Simulation summary

Mn6O5F7 (space group No. 5) by r2SCAN+U -> elastic constant (C11) 253 GPa, elastic constant (C12) 83.7 GPa, elastic constant (C13) 155 GPa, elastic constant (C22) 167 GPa, elastic constant (C23) 54.9 GPa, elastic constant (C33) 260 GPa
Ti6GaGe (space group No. 187) by r2SCAN -> calculated band gap 0.00 eV
EuY(BO3)2 (space group No. 148) by r2SCAN shifted to the HSE06 gap -> onset of direct absorption at 1 per μm 3.09 eV, calculated onset above band gap 0.07 eV, onset of direct absorption at 10 per μm 3.23 eV, direct absorption at 589 nm 0.00 per μm, efficiency of an ideal solar cell 0.5 μm thick by direct absorption 3.5 %
ScAgAu3 (space group No. 8) by r2SCAN -> unscreened plasma energy of free electrons 4.55 eV, least unscreened plasma energy over polarisations 4.45 eV, lowest plasmon 10.60 eV, plasmonic quality −ε1/ε2 at 633 nm 0.09, sunlight absorbed by an opaque piece 43 %, daylight through a 10 nm film 22 %
Li2EuHfF8 (space group No. 82) by HSE06 -> calculated band gap 3.20 eV
MnIrS3 (space group No. 148) by r2SCAN -> states at the Fermi level per eV per atom of its element (Mn 3d) 0.31, states at the Fermi level per eV per atom of its element (Ir 5d) 0.34, states at the Fermi level per eV per atom of its element (S 3p) 0.26
Ca3Pd7P2 (space group No. 65) by r2SCAN -> permittivity at 633 nm (ε1) -2.9, permittivity at 633 nm (ε2) 17
C11H11ClN2O4 (space group No. 4) by r2SCAN+rVV10 -> electron density of states mass 5.7 m_e, effective density of conduction states at 300 K 3.4e+20 per cm³, distance to the next conduction band 0.07 eV, hole mass 4.6 m_e, hole density of states mass 11 m_e, effective density of valence states at 300 K 9e+20 per cm³
RbCdRuCl6 (space group No. 5) by r2SCAN+rVV10 -> electron density of states mass 6.6 m_e, effective density of conduction states at 300 K 4.3e+20 per cm³, distance to the next conduction band of its spin 0.00 eV, distance to the conduction bottom of the other spin 1.35 eV, hole mass 11 m_e, hole density of states mass 7.9 m_e
FrPbCl3 (space group No. 127) by r2SCAN+rVV10 -> electrons per atom (filled shells, Pb 6s) 2.0, band centre from the valence band top (filled shells, Pb 6s) -6.77 eV, electrons per atom (filled shells, Pb 6p) 1.3, electrons per atom (filled shells, Cl 3p) 5.6, band centre from the valence band top (filled shells, Cl 3p) -2.73 eV
Sc3Ru2PdGa3 (space group No. 189) by r2SCAN -> elastic constant (C11) 166 GPa, elastic constant (C12) 133 GPa, elastic constant (C13) 110 GPa, elastic constant (C33) 139 GPa, elastic constant (C44) 52.9 GPa
TiTa6Mo5 (space group No. 65) by r2SCAN -> magnetisation 0.038 T, spin polarisation at Fermi level 1 %